{"formula": "zeta-Nb2O5", "xc": "PBE+D3(BJ)", "remark": "doubtful", "mean distance to the nearest neighbour [Å]": 1.863, "shortest distance from Nb to another atom [Å]": 1.807}
{"formula": "YSc3In3N7", "sg": "I4mm", "case": "shear strain of +5.4% between the [110] and [001] directions", "xc": "GGA-PBE", "mean distance to the nearest neighbour [Å]": 2.272, "shortest distance from In to its first shell of neighbours [Å]": 2.314, "longest distance from In to its first shell of neighbours [Å]": 2.369}
{"formula": "Ti3NbO8", "sg": "P2/m", "case": "+3% biaxial strain in the (100) plane, other dimensions held", "xc": "GGA-PBE", "mean distance to the nearest neighbour [Å]": 2.001, "shortest distance from O to its first shell of neighbours [Å]": 1.963, "longest distance from O to its first shell of neighbours [Å]": 2.203}
{"formula": "SnGeBi4Te8", "case": "sheet, +3.6% biaxial strain in its plane", "xc": "r²SCAN", "mean distance to the nearest neighbour [Å]": 3.083, "height between the outermost atoms [Å]": 10.77, "shortest distance from Ge to its first shell of neighbours [Å]": 3.070, "longest distance from Ge to its first shell of neighbours [Å]": 3.085}
{"formula": "YGaN2", "sg": "Cm", "case": "in the unit cell of InGaN2", "xc": "GGA-PBEsol", "mean distance to the nearest neighbour [Å]": 1.994, "mean distance from the Y site to its 4 nearest neighbours [Å]": 2.174}
{"formula": "HgZnSSe", "sg": "R3m", "case": "uniaxial ε_[0001] = -3.6%, ε_⊥ = 0", "xc": "GGA-PBEsol", "mean distance to the nearest neighbour [Å]": 2.412, "shortest distance from Se to its first shell of neighbours [Å]": 2.396, "longest distance from Se to its first shell of neighbours [Å]": 2.579}
{"formula": "Li2HgGa2As", "sg": "P3m1", "case": "on the lattice of Li2InGa2As", "xc": "GGA-PBEsol", "mean distance to the nearest neighbour [Å]": 2.674, "mean distance from the Hg site to its 10 nearest neighbours [Å]": 2.834}
{"formula": "AgLiO", "sg": "P6_3/mmc", "case": "in the unit cell of NaLiO", "xc": "DFT-LDA", "mean distance to the nearest neighbour [Å]": 2.078, "mean distance from the Ag site to its 12 nearest neighbours [Å]": 2.479}
{"formula": "Ga4NAs3", "sg": "Cmmm", "case": "in the unit cell of In4NAs3", "xc": "GGA-PBE", "mean distance to the nearest neighbour [Å]": 2.422, "mean distance from the Ga site to its 6 nearest neighbours [Å]": 2.798}
{"formula": "Mg2CdZn3O6", "sg": "Pmmm", "case": "under biaxial strain of +1.6% in the (001) plane, other dimensions fixed", "xc": "r²SCAN", "mean distance to the nearest neighbour [Å]": 2.137, "shortest distance from O to its first shell of neighbours [Å]": 2.097, "longest distance from O to its first shell of neighbours [Å]": 2.319}
{"formula": "SI", "sg": "Aea2", "case": "in the unit cell of SBr", "xc": "r2SCAN+D3(BJ)", "mean distance to the nearest neighbour [Å]": 2.219, "mean distance from the I site to its first shell of neighbours [Å]": 2.491}
{"formula": "Mg2Al5", "sg": "C2/m", "case": "on the lattice of In2Al5", "xc": "DFT-LDA", "mean distance to the nearest neighbour [Å]": 2.774, "mean distance from the Mg site to its 10 nearest neighbours [Å]": 3.044}
{"formula": "BaSrTi2O6", "sg": "Fm-3m", "case": "shear strain of +2.25% between the [001] and [110] directions", "xc": "GGA-PBE", "mean distance to the nearest neighbour [Å]": 2.155, "shortest distance from O to its first shell of neighbours [Å]": 1.994, "longest distance from O to its first shell of neighbours [Å]": 1.995}
{"formula": "Pb3SnRu2O9", "sg": "P4/mmm", "case": "under biaxial strain of +2% in the (100) plane, other dimensions fixed", "xc": "GGA-PBEsol", "mean distance to the nearest neighbour [Å]": 2.156, "shortest distance from Sn to its first shell of neighbours [Å]": 1.991, "longest distance from Sn to its first shell of neighbours [Å]": 2.136}
{"formula": "Ag2S", "sg": "Pn-3m", "xc": "GGA-PBE", "remark": "doubtful", "mean distance to the nearest neighbour [Å]": 2.356, "lattice constant a [Å]": 5.440, "mean distance from the Ag site to its 2 nearest neighbours [Å]": 2.356}
{"formula": "GdRu2Ge2", "sg": "I4/mmm", "case": "+1% biaxial strain in the (001) plane, other dimensions held", "xc": "GGA-PBEsol", "mean distance to the nearest neighbour [Å]": 2.592, "shortest distance from Gd to its first shell of neighbours [Å]": 3.254, "longest distance from Gd to its first shell of neighbours [Å]": 3.630}
{"formula": "ScNbH2", "sg": "Pmmm", "case": "under biaxial strain of +3.6% in the (100) plane, other dimensions fixed", "xc": "GGA-PBE", "mean distance to the nearest neighbour [Å]": 1.990, "shortest distance from Sc to its first shell of neighbours [Å]": 2.077, "longest distance from Sc to its first shell of neighbours [Å]": 2.077}
{"formula": "bcc Sb", "xc": "GGA-PBE", "mean distance to the nearest neighbour [Å]": 3.275, "lattice constant a [Å]": 3.781, "mean distance from the Sb site to its 8 nearest neighbours [Å]": 3.275}
{"formula": "CeRu2Si2", "sg": "I4/mmm", "case": "under biaxial strain of -3% in the (100) plane, other dimensions fixed", "xc": "GGA-PBEsol", "mean distance to the nearest neighbour [Å]": 2.473, "shortest distance from Ru to its first shell of neighbours [Å]": 2.329, "longest distance from Ru to its first shell of neighbours [Å]": 2.348}
{"formula": "HGaO2", "sg": "Pmn2_1", "case": "in the unit cell of HAlO2", "xc": "GGA-PBE", "mean distance to the nearest neighbour [Å]": 1.357, "mean distance from the Ga site to its 6 nearest neighbours [Å]": 1.958}
{"formula": "cubic perovskite CsCaF3", "case": "shear strain of +2.25% between the [110] and [001] directions", "xc": "GGA-PBEsol", "mean distance to the nearest neighbour [Å]": 2.430, "shortest distance from F to its first shell of neighbours [Å]": 2.249, "longest distance from F to its first shell of neighbours [Å]": 2.249}
{"formula": "PbGeCS", "sg": "P3m1", "case": "under biaxial strain of -1.5% in the (0001) plane, other dimensions fixed", "xc": "PBE+D3(BJ)", "mean distance to the nearest neighbour [Å]": 2.279, "shortest distance from Pb to its first shell of neighbours [Å]": 2.636, "longest distance from Pb to its first shell of neighbours [Å]": 2.636}
{"formula": "Au3Cu", "sg": "Pm-3m", "case": "+1.5% biaxial strain in the (001) plane, other dimensions held", "xc": "GGA-PBE", "mean distance to the nearest neighbour [Å]": 2.882, "shortest distance from Cu to its first shell of neighbours [Å]": 2.882, "longest distance from Cu to its first shell of neighbours [Å]": 2.903}
{"formula": "VOCl", "case": "atomically thin sheet, in-plane strain: -2%, biaxial", "xc": "r²SCAN", "mean distance to the nearest neighbour [Å]": 2.086, "height between the outermost atoms [Å]": 5.345, "shortest distance from V to its first shell of neighbours [Å]": 1.947, "longest distance from V to its first shell of neighbours [Å]": 2.365}
{"formula": "MnP-type PtGe", "case": "shear strain of +1.2% between the [001] and [100] directions", "xc": "GGA-PBE", "mean distance to the nearest neighbour [Å]": 2.510, "shortest distance from Pt to its first shell of neighbours [Å]": 2.499, "longest distance from Pt to its first shell of neighbours [Å]": 3.033}
{"formula": "L10 MnPd", "sg": "P4/mmm", "case": "+3.6% shear strain between [100] and [001]", "xc": "GGA-PBE", "mean distance to the nearest neighbour [Å]": 2.683, "shortest distance from Mn to its first shell of neighbours [Å]": 2.683, "longest distance from Mn to its first shell of neighbours [Å]": 2.842}
{"formula": "vacancy-ordered double perovskite Cs2PbCl6", "sg": "Fm-3m", "case": "+2.25% uniaxial strain along [111], other dimensions held", "xc": "GGA-PBE", "mean distance to the nearest neighbour [Å]": 2.855, "shortest distance from Cl to its first shell of neighbours [Å]": 2.575, "longest distance from Cl to its first shell of neighbours [Å]": 2.575}
{"formula": "SnMnO3", "sg": "R-3", "case": "in the unit cell of CoMnO3", "xc": "GGA-PBEsol", "mean distance to the nearest neighbour [Å]": 1.917, "mean distance from the Sn site to its 6 nearest neighbours [Å]": 2.179}
{"formula": "Bi2Te2S", "case": "atomically thin sheet, +2.4% uniaxial strain along the shortest lattice vector", "xc": "GGA-PBE", "mean distance to the nearest neighbour [Å]": 3.035, "height between the outermost atoms [Å]": 7.020, "shortest distance from Bi to its first shell of neighbours [Å]": 3.024, "longest distance from Bi to its first shell of neighbours [Å]": 3.062, "transverse strain in the plane [%]": -0.566}
{"formula": "Na2TaNO6", "sg": "R32", "case": "in the unit cell of Na2VNO6", "xc": "GGA-PBEsol", "mean distance to the nearest neighbour [Å]": 1.674, "mean distance from the Ta site to its 3 nearest neighbours [Å]": 1.803}
{"formula": "V2SiO2", "case": "atomically thin sheet", "xc": "GGA-PBEsol", "mean distance to the nearest neighbour [Å]": 1.904, "height between the outermost atoms [Å]": 6.202, "lattice constant a [Å]": 2.858, "mean distance from the Si site to its 4 nearest neighbours [Å]": 2.540}
{"formula": "W4SeTe7", "sg": "Pm", "case": "shear strain of +1.12% between the [001] and [010] directions", "xc": "PBE+D3(BJ)", "mean distance to the nearest neighbour [Å]": 2.719, "shortest distance from W to its first shell of neighbours [Å]": 2.634, "longest distance from W to its first shell of neighbours [Å]": 2.876}